Computed values

Calculations on tetragonal lithium peroxide (LiO) [P4<sub>2</sub>/mnm, no. 136] (at 20 GPa) with HSE06 yield a relative volume variation of -25.88 %.
Calculations on β-titanium tribromide (at 2 GPa) with r2SCAN+D3(BJ) yield a relative volume variation of -8.911 %.
Calculations on trigonal ordered PtSe<sub>1.5</sub>Te<sub>0.5</sub> [P3m1, no. 156] (at 2 GPa) with r2SCAN+D3(BJ) yield a relative volume variation of -4.346 %.
With r²SCAN, we obtain for tetragonal ordered In<sub>0.5</sub>Ga<sub>0.5</sub>Te [P4/mmm, no. 123] (at 1.5 GPa) a relative volume variation of -2.946 %.
Calculations on tetragonal CrCu<sub>2</sub>S<sub>4</sub> [I-42m, no. 121] (at 2 GPa) with r2SCAN+rVV10 yield a relative volume variation of -5.401 %.
With r²SCAN, we obtain for trigonal F<sub>6</sub>NbZn [P312, no. 149] (at 10 GPa) a relative volume variation of -12.12 %.
Calculations on tetragonal ordered Cd<sub>0.5</sub>Zn<sub>0.5</sub>SnAs<sub>2</sub> [I-4, no. 82] (at 6 GPa) with r²SCAN yield a relative volume variation of -8.078 %.
Calculations on GaAlB2N4 [R3m] (at 3 GPa) with r²SCAN yield a relative volume variation of -1.142 %.